{"formula": "amorphous InGaZnO4 of low density (4.75 g/cm³)", "case": "Zn atom (neighbours O at 1.89, 1.93, 2.03 and 2.04 Å; nearest metal In at 2.90 Å; 4.15 Å from the defect) at interstitial H (charge 0; as H on metal; nearest metals In at 2.3 Å, In at 2.5 Å, In at 2.6 Å, Ga at 2.7 Å and In at 2.8 Å)", "xc": "HSE06 on r2SCAN geometries", "remark": "a learned potential made the glass; the structure isn't a minimum in HSE06; the isotropic part lacks core polarization; this form is never the stable one in HSE06", "A_iso(⁶⁷Zn) [MHz]": 14.5, "principal ⁶⁷Zn hyperfine coupling constant of smallest magnitude [MHz]": 13.0, "⁶⁷Zn HFC tensor principal value of intermediate magnitude [MHz]": 13.3, "⁶⁷Zn hyperfine principal value (largest in magnitude) [MHz]": 17.3}